Computed values

1. Q³ α-cristobalite SiO2(101) surface (4.9 SiOH nm⁻²), band of the bend of OH bonded to Si (mixed with the Si-O stretch of OH bonded to Si; one mode per cell) at the reacting site after the step O-HfCl3* + H2Se → O-HfCl2(SeH)* + HCl (earlier: HfCl4 binds at O-H and loses Cl as HCl), 1.6 nm² cell: rev-vdW-DF2 (remark: such values missed their lab check in r2SCAN+rVV10; the product may have lower forms) harmonic wavenumber 987 cm-1